Simulation summary

- NO on pristine cubic (bixbyite) Y2O3(111), 0.52 intact molecules per nm²: r2SCAN+rVV10 (remark: not checked against measurements) E_slab+ads − E_slab − E_ads,free -0.63 eV
- GaMe adsorbed on bare Cu(111), coverage 1.14 per nm², intact: rev-vdW-DF2 (remark: the same calculation in r2SCAN+rVV10 missed its lab check) E_slab+ads − E_slab − E_ads,free -2.31 eV
- MoOCl4 adsorbed on Co(0001), with a full layer of H in fcc hollows, coverage 1.19 per nm², intact: r2SCAN+rVV10 (remark: not checked against measurements) E_slab+ads − E_slab − E_ads,free -1.04 eV
- MeSH adsorbed on hydroxylated monoclinic HfO2(-111), with 2.3 terminal OH and 2.3 bridging OH per nm², 0.76 intact molecules per nm²: r2SCAN+rVV10 (remark: not checked against measurements) E_slab+ads − E_slab − E_ads,free -1.05 eV
- BuSH adsorbed on dried amorphous SiO2, with strained, exposed Si and 1.4 free OH per nm², 0.69 intact molecules per nm²: RPBE-D3//r2SCAN+rVV10 (remark: the same calculation in r2SCAN+rVV10 missed its lab check; one small patch, and a learned potential made the glass; the surface is metastable, as it has a lower form) E_slab+ads − E_slab − E_ads,free -1.13 eV
- SiCl4/Si(111):OH, with each top-layer Si bonded to a single OH, 0.87 intact molecules per nm²: HSE06-D3//r2SCAN+rVV10 (remark: not checked against measurements; an idealized termination) E_slab+ads − E_slab − E_ads,free -0.40 eV
- acetone adsorbed on bare monoclinic WO3(001), 0.92 intact molecules per nm²: RPBE-D3//r2SCAN+rVV10 E_slab+ads − E_slab − E_ads,free -0.89 eV
- AlH3(N(CH3)3) adsorbed on Al-terminated RuAl(100) precovered with 1.9 tmm per nm², 1.07 nm² cell, tmm: trimethylenemethane: optB88-vdW//rev-vdW-DF2 (remark: the same calculation in rev-vdW-DF2 missed its lab check on clean surfaces) chemisorption or physisorption energy (negative if bound) -2.17 eV, shift in adsorption energy vs. the clean surface (positive if weaker) -0.09 eV